DFT results

Task: estimate the r2SCAN+rVV10 result for the (11-20) surface of CdHg2ZnS4 in P3m1 (6.1 Å film).
Answer: ionization energy 6.1 eV

Q: What does DFT (PBEsol) give for the (100) surface of AgZn2AlSe4 in I-42m (11.5 Å film)?
A: The ionization energy is 5.8 eV.

Task: estimate the DFT (PBEsol) result for In substituting for Ga (site 2 of 2) in Rh4CuZnGa2 in P4/mmm (1 in 8).
Answer: density of states within about 0.4 eV of the Fermi level 0.651 states/eV per atom

Q: What does r2SCAN meta-GGA give for the point defect Hf(Nb) (site 5 of 7) in orthorhombic Nb13Pd3 in Amm2, No. 38 (1 of 26 replaced)?
A: The density of states within about 0.4 eV of the Fermi level is 0.872 states/eV per atom.

Task: estimate the DFT (PBEsol) result for the point defect Li(Si) in hexagonal BaSi2 in P6/mmm, No. 191 (1 of 24 replaced).
Answer: density of states within about 0.4 eV of the Fermi level 0.471 states/eV per atom

Task: estimate the TASK result for tetragonal Be2CuGaS4 in I-42m, No. 121.
Answer: electron effective mass 0.48 electron masses

Task: estimate the r2SCAN meta-GGA result for Mg2HgZn2Te5 in Imm2.
Answer: formation energy -0.7 eV per atom

Task: estimate the r2SCAN+rVV10 result for the point defect Cu(Pd) in tetragonal HfZr2Pd in P4/mmm, No. 123 (1 of 8 replaced).
Answer: substitution energy 1.1 eV

Task: estimate the PBEsol+D3(BJ) result for a sheet of Ga2TeS in C2/m (1 layer).
Answer: electron effective mass 0.19 electron masses

Q: What does HSE12 give for monoclinic Ag2HgSiSTe3 in Cm, No. 8?
A: The calculated band gap is 1.4 eV.

Q: What does HSE06 hybrid DFT give for orthorhombic ZrTi2Co2Si3 in Cmcm, No. 63?
A: The density of states within about 0.4 eV of the Fermi level is 0.508 states/eV per atom and the energy of mixing from Zr3Co2Si3 and Ti3Co2Si3 in the Cmcm structure is 18.72 meV/atom.

Q: What does BEEF-vdW give for FeCoRu2Ga4 in I4mm (remark: doubtful: it includes the strain energy of another functional's geometry)?
A: The energy of mixing from FeCo3Ga4 and FeRu3Ga4 in the P4/mmm structure is 1.225 meV/atom.

Q: What does r2SCAN meta-GGA give for the point defect Ni(Cr) in hexagonal CrFeAs in P-62m, No. 189 (1 of 9 replaced) (remark: not the ground state; doubtful: it includes the strain energy of another functional's geometry)?
A: The substitution energy is -0.5 eV.

Q: What does r2SCAN meta-GGA give for the point defect La(Hf) in tetragonal HfGeO4 in I41/a, No. 88 (1 of 4 replaced)?
A: The net spin moment of the cell is 1 μB and the largest spin moment on one atom is 0.229 μB.

Q: What does r2SCAN meta-GGA give for the point defect Hf(Sc) (12-fold site) in tetragonal Sc5Pd2Au in I4/mcm, No. 140 (1 of 20 replaced)?
A: The substitution energy is 0.6 eV.

Q: What does DFT-LDA give for the (100) tetragonal MgTl2SiTe4 surface in I-42m, No. 121 (4.2 Å thin film) (remark: doubtful: it includes the strain energy of another functional's geometry)?
A: The surface energy is 0.3 J/m².